Calculated properties

amorphous TiO2 with one added Ag atom (+1 charge state, Fermi level at the middle of the gap, averaged over supercells using the most stable site in each) was studied in DD-PBE0 on r2SCAN geometries (remark: not checked against measurements; a learned potential made the glass), where its solution energy (against a free Ag atom) equals -2.48 eV.
Within r2SCAN molecular dynamics, the recoil ejection of S from the surface of surface obtained by adding 16.7 S atoms per nm² to bare Cu(110) (T = 0 K, cell area A = 0.72 nm², E_recoil = 5.734 eV, outward and ⊥ surface, outermost S bound to 4 substrate Cu atoms, single trajectory) is found to have a kinetic energy of the S along the normal (at 129.6 fs) of 0.22 eV.
the reaction SiH3CH3* → CH3* + SiH3* on Si-terminated IrSi(011) (axes b < a < c) precovered with 5.1 F per nm² (simulation cell of 1.57 nm² in the surface plane) was studied in r2SCAN+rVV10//rev-vdW-DF2 (remark: the same calculation in rev-vdW-DF2 missed its lab check on clean surfaces' barriers; the barrier may be too high, as the path starts above the reactants' lowest state; the surface itself rearranges; the layer rearranges into a higher form than its reference, and a lower one may exist; the clean surface's value is doubtful), where its energy of the transition state less that on the clean surface, both relative to the gas equals 1.43 eV.
Within r²SCAN, Al on Si's site next to Zr on Si's site in alpha-quartz SiO2 (space group P3221) (net spin 2 μB at charge +1 and 1 μB at charge 0, in a metastable form at charge 0) (remark: it has rearranged away from the named sites; the same atoms are lower as another defect; one charge would lose its carrier to a band; such values missed their lab check) is found to have a relaxation energy (charge 0, from the geometry of charge +1) of 2.76 eV.
Within HSE06 on r2SCAN geometries, an O atom (bonded to 2 Ga and 1 Zn at 1.83 to 1.99 Å) in amorphous GaZnO_x (Ga/Zn = 2/1) (defect-free, melt-quenched sample 6) (remark: such values missed their lab check; a learned potential made the glass) is found to have a quadrupole coupling C_Q of ¹⁷O of 6.11 MHz.
A vacant Si site next to C on the Si site in 4H-SiC (hexagonal and quasi-cubic Si sites, net spin 2 μB at charge 0 and 3 μB at charge -1, metastable configuration at charge 0) was studied in DD-r2SCAN + one-dimensional multiphonon theory with HSE06 coupling (remark: may be a broken-symmetry spin state; the spin is unsure; other routes probably dominate; such values missed their lab check badly, and real capture can be far faster), where its direct multiphonon capture cross-section at 300 K (hole capture at charge -1) equals 4.6e-21 cm².
Within a mean-field microkinetic model on optB88-vdW//rev-vdW-DF2 (worse than guessing on published processes), thermal ALD of Ni2Si on Ni-terminated δ-Ni2Si(100) (axes b < a < c) from Ni(iPr-dad)2, then Si3H8 (doses: 10 Pa for 2 s then 100 Pa for 10 s, with 5 s purges, iPr-dad: 1,4-diisopropyl-1,4-diazabutadiene) (remark: this model missed its lab check; growth from the precursor alone may be false; the model has no sink for the precursor's carbon, so any that stays limits growth; saturation is unsure, as dense layers rebuild the surface; unlimited, CVD-like growth from an endless supply of gas, off the film's composition, with solid C favoured; not yet steady) is found to have a net Ni growth per cycle (200 °C) of 0.59 atoms/nm² and a net Si growth per cycle (200 °C) of 1.2 atoms/nm².
Within r²SCAN, Pd interstitial migration in sinoite (Si2N2O) (path: the lowest for long-range travel along one line, charge +1) (remark: not checked against measurements) is found to have a migration barrier of 0.33 eV.
An ordered monolayer of the amine C6H7N (R-NH2 → RNH2*, R = phenyl) on clean wz-ZnO(10-10) surface (2.39 × 10¹⁴ molecules/cm², 2 per cell) was studied in rev-vdW-DF2, where its mean number of bonds to the surface equals 1 per molecule and its mean bond length from the molecule's N to the surface's Zn equals 2.12 Å.
Within DFT-LDA, wurtzite ZnO co-doped with Li (16.7% of cation sites) and Al (16.7% of cation sites) (cell relaxed to zero stress, single Zn32Li8Al8O48 SQS, all units switched together via the layered hexagonal phase) (remark: the same calculation in r2SCAN+rVV10 missed its lab check; real films switch at far lower fields) is found to have an intrinsic coercive field from the path's steepest slope (forward) of 13.7 MV/cm and an intrinsic coercive field from the path's steepest slope (backward) of 15.6 MV/cm.
Within rev-vdW-DF2, an ordered monolayer of the phosphonic acid C6H6F9O3P (R-PO(OH)2 → RPO3H* + ½ H2, R = 1H,1H,2H,2H-perfluorohexyl) on adsorbate-free Rh(111) surface (2.68 × 10¹⁴ molecules/cm², 1 per cell) is found to have a number of gauche bonds in the tails of 0 per cell, a mean number of bonds to the surface of 2 per molecule and a mean bond length from the molecule's O to the surface's Rh of 2.14 Å.
A Ga atom (bonded to 5 O; 3.33 Å from the defect) at interstitial H (charge +1; as a hydroxyl; nearest metals Ga at 2.4 Å, Ga at 2.4 Å, Ga at 2.8 Å, Ga at 3.0 Å and Ga at 3.3 Å) in Ga2O3 in the amorphous state was studied in LAK on r2SCAN geometries (remark: such values missed their lab check; a learned potential made the glass), where its quadrupole coupling C_Q of ⁷¹Ga equals 17.2 MHz.
C on O's site next to a vacancy of O in monoclinic HfO2 (space group P21/c) (on the O site with 4 Hf neighbours at a mean 2.20 Å and the O site with 3 Hf neighbours at a mean 2.08 Å, net spin 1 μB at charge +3 and 0 μB at charge +2, in a metastable form at charge +3) was studied in DD-r2SCAN (remark: it has rearranged away from the named sites; one charge is never the lowest (negative U); such values missed their lab check), where its vertical emission energy if radiative (electron capture at charge +3) equals 3.00 eV and its vertical photoionization energy (electron release from charge +2) equals 5.11 eV.
Within ωB97M-V/SMD//B3LYP-D4, the aqueous cleavage of the In-O bond of InCl2(H2O)-OIn(OH)2(H2O) (a cluster model of In2O3) by water (3 further explicit waters, in pure water, hydrolysis) (remark: this method missed its lab check; includes the metal's uptake of water; the metal may hold too few waters; forms with a further bridge, which can be much lower, were left out) is found to have an electronic energy of the reactant complex relative to the separated reactants of -116.3 kJ/mol, an electronic energy of the transition state relative to the separated reactants (In-O breaks) of -69.2 kJ/mol and an electronic energy of the product complex relative to the separated reactants of -79.7 kJ/mol.
Within PBEsol ΔSCF on r2SCAN+rVV10 geometries, a surface O atom (bonded to 2 Ti, and to Ga of the adsorbate; level with the adsorbate-free surface's top heavy atom) beside intact adsorbed GaMe3 on pristine (101) facet of anatase TiO2 (at a coverage of 0.86/nm²) (remark: its lab check passed, but had no case like this) is found to have a core-level O 1s binding energy (from the vacuum level of the adsorbate-free surface, calibrated to one measured line) of 535.80 eV and a core-level O 1s binding-energy shift (relative to the substrate's own line) of 0.13 eV.
Within optB88-vdW//rev-vdW-DF2, SiH3SiH2SiH2 adsorbed on Ru/Si-terminated CsCl-type RuSi(110) precovered with 3.1 PF3 per nm² (simulation cell of 0.97 nm² in the surface plane) (remark: the same calculation in rev-vdW-DF2 missed its lab check on clean surfaces; an adsorbate has partly split) is found to have a formation energy (against SiH4(g) and H2(g)) of -1.77 eV and a change in adsorption energy from the clean surface (positive if weaker) of 1.16 eV.
amorphous-phase Ti36Si54C10 (liquid-quenched) was studied in r2SCAN on PBEsol geometries (remark: some light atoms bonded to each other; a learned potential made the glass), where its density of states at the Fermi level equals 0.46 states/(eV atom).
Within HSE06 on r2SCAN geometries, an O atom (bonded to 2 Ga and 1 Zn at 1.83 to 2.03 Å) (the lower in coupling of 2 such) in amorphous GaZnO_x (Ga/Zn = 1/1) (defect-free, melt-quenched sample 6) (remark: such values missed their lab check; a learned potential made the glass; the sign means little, as η is near 1) is found to have a quadrupole coupling C_Q of ¹⁷O of 4.72 MHz.
Interstitial N next to a Si-for-Ga substitution in wurtzite GaN (lowest-energy structure taken separately for each charge) was studied in r²SCAN (remark: the pair may not be bound; not checked against measurements), where its lowest principal value of the elastic dipole (positive if it expands the crystal) (charge +2, Fermi level at the valence band top) equals 7.6 eV, its middle principal value of the elastic dipole (positive if it expands the crystal) (charge +2, Fermi level at the valence band top) equals 9.7 eV and its highest principal value of the elastic dipole (positive if it expands the crystal) (charge +2, Fermi level at the valence band top) equals 17.2 eV.
Within PBEsol on r2SCAN geometries, Pd diffusing by the vacancy mechanism in Ta2AlC (space group P6_3/mmc) (on the Al sublattice, in a pair with one Al vacancy) (remark: not checked against measurements; activation energies built on it missed their lab check) is found to have a migration barrier (within the (001) plane) of 0.70 eV and a top of the highest hop in which the guest moves (above the lowest guest-vacancy pair) of 0.70 eV.
the reaction Ir(CH2CHCHCH2)(Cp)* → Ir(CH2CHCCH2)(Cp)* + H* on Ir(111) precovered with 5.6 NH per nm² (simulation cell of 1.61 nm² in the surface plane) was studied in RPBE//rev-vdW-DF2 (remark: the layer rearranges into a lower form than its reference; the layer has a lower arrangement that the search missed; counts from the reactant's rearranged layer; the top may be too high, as its layer is in a higher form than the reactant's; the search may have missed a lower arrangement of the layer; the reactant is unbound in this method, so this means little), where its activation barrier from the adsorbed reactant equals 1.65 eV.
a lone Co ad-atom directly on GaAs(110), with no layer in between was studied in HSE06//r2SCAN+rVV10 (remark: the same calculation in r2SCAN+rVV10 missed its lab check on barriers; the adatom is metastable, as it's lower once it enters or rearranges the surface; it may sink or react before it hops; it lies within the top layers, so is no ordinary adatom; the saddle lies beneath the surface), where its hopping diffusion barrier in the second easiest direction equals 0.930 eV.
Within r2SCAN on r2SCAN+rVV10 geometries, reacted NF3 (split into F2N (on Ge) and F (on Ge)) on (OH + H)/Ge(100)-(2×1) (one pair per dimer, all OH on one side of the row) (at a coverage of 0.78/nm²) (remark: other products may be lower) is found to have a shift of the vacuum level by the adsorbate (relative to the adsorbate-free surface) of 0.35 eV.
Within B3LYP-D4/C-PCM, the Si etch reaction in which HF2⁻(aq) accompanied by NH4⁺(aq) cleaves the Si-Si bond of the model cluster Si(SiH3)2F-SiH3 (associative mechanism, 3 additional explicit waters, preformed etchant complex at 1 mol/L) (remark: this method missed its lab check) is found to have a Gibbs energy rise at 25 °C (between the two points that set ωB97M-V's barrier) of 111.0 kJ/mol.
Within r²SCAN, gold on the boron sublattice at the B-core 30° Shockley partial dislocation in BAs (space group F-43m) (Burgers vector 1/6⟨112⟩, line along ⟨110⟩, glide plane (111), core structure: glide set, with its core atoms paired along the line, one defect per 13.5 Å of line) (remark: this method missed its lab check in Si) is found to have a binding energy to the dislocation (positive if they attract, Fermi level 0.11 eV above the valence band) of 1.99 eV and a binding energy to the dislocation (positive if they attract, Fermi level 0.7 eV above the valence band) of 1.82 eV.
A (01-12) slab of Mg (space group P6_3/mmc) (Mg atom 1.77 Å beneath the outermost atom of a slab with a stepped cut, thickness 16.9 Å, in-plane cell 3.17 Å × 15.06 Å) was studied in r²SCAN, where its shortest Mg-Mg distance equals 3.095 Å.
Within r²SCAN, a Ga atom (bonded to 5 O at 1.86 to 2.11 Å) in amorphous Ga-Zn oxide (Ga:Zn = 5:1) (defect-free, quenched sample 5) (remark: such values missed their lab check; a learned potential made the glass) is found to have a quadrupole coupling C_Q of ⁷¹Ga of -16.8 MHz and a field-gradient asymmetry η of 0.71.
The band of the bend of CH bonded to two C and Hf (mixed with the C-C stretch of CH bonded to two C and Hf; the 2nd highest in wavenumber of 5 such; 3 modes per cell) at the reacting site after the step N-H* + Hf(MeCp)2Me(OMe) → N-Hf(MeCp)2(OMe)* + CH4 on β-Si3N4(0001) with 6.0 NH2 and 6.0 NH per nm² (1.5 nm² cell) was studied in GGA-PBEsol (remark: not checked against measurements; the product may have lower forms), where its infrared intensity (per cell, field normal to the surface) equals 1.2 km/mol.
Within r2SCAN+rVV10, wurtzite ZnO with substitutional Li on 4.17% of cations, charge-compensated by O vacancies on 2.08% of the O sublattice (unstressed, disorder represented by a single Zn46Li2O47 quasirandom cell) (remark: not checked against measurements) is found to have a static permittivity perpendicular to c (at fixed strain) of 8.55 and a static permittivity along c (at fixed strain) of 9.43.
BN (space group P6_3/mmc) (layered hexagonal polymorph, sheared along [2-1-10] on (0001) planes, other stresses relaxed) was studied in rev-vdW-DF2 (remark: not checked against measurements), where its engineering shear strain at the peak stress equals 10.5 %.
Within r²SCAN, a Cu-for-Ta substitution in LiNbO3-type LiTaO3 is found to have a Bader charge of the Cu atom (defect charge +3) of 1.45 e, a Bader charge of the Cu atom (defect charge +2) of 1.47 e, a Bader charge of the Cu atom (defect charge -2) of 1.51 e, a Bader charge of the Cu atom (defect charge -3) of 1.28 e and a Bader charge of the Cu atom (defect charge -4) of 0.91 e.
an H interstitial defect near the Al2SiO5–GaN(0001) interface (2.5 Å into the amorphous Al2SiO5 from interface 1, the Ga face, (0001), of GaN against Al2SiO5, bonded to 1 O at charge +1, bonded to 1 Al + 1 Si at charge -1) was studied in HSE (remark: one site in one model; includes a wider rearrangement of the stack; this method missed its lab check), where its effective correlation energy U (charge 0) equals -4.09 eV.